PBE predicts that cubic NbTl3Se4 [I-43m] has a lowest optical phonon frequency at Γ (imaginary shown as negative) of 26.88 1/cm, a ⟨ε∞⟩ of 7.726, a n_avg (long-wavelength limit, mean over directions) of 2.780 and a birefringence Δn (ne − no) of 0.000.
SevenNet-0 (machine-learned potential) gives rhombohedral Ti2MnCdO6 [R3] a lowest optical phonon frequency at Γ (imaginary shown as negative) of 111.5 1/cm.
PET-OMAD-S (machine-learned potential) gives rhombohedral AlGaAsSb [R3m] a lowest optical phonon frequency at Γ (imaginary shown as negative) of 52.70 1/cm.
r2SCAN+D4 predicts that w-aluminum nitride (+1% isotropic strain within the (0001) plane) has a lowest optical phonon frequency at Γ (imaginary shown as negative) of 253.3 1/cm and a ⟨ε∞⟩ of 4.210. In experiments on unstrained AlN (P63mc), the electronic permittivity is 4.6.
r2SCAN+rVV10 gives SnSbBr [P3m1] a lowest optical phonon frequency at Γ (imaginary shown as negative) of -27.59 1/cm.
MACE-MPA-0 (machine-learned potential) predicts that tetragonal Cu2TaYSi4 [P4mm] has a lowest optical phonon frequency at Γ (imaginary shown as negative) of 96.82 1/cm.
MACE-MPA-0+D3(BJ) (machine-learned potential) predicts that monoclinic SrBaAs4O12 [P2/m] has a lowest optical phonon frequency at Γ (imaginary shown as negative) of 65.57 1/cm.
PBE+D3(BJ) gives rhombohedral NaSbTe2 [R-3m] (ε_[0001] = +2.4%, uniaxial) (remark: doubtful) a lowest optical phonon frequency at Γ (imaginary shown as negative) of 86.89 1/cm.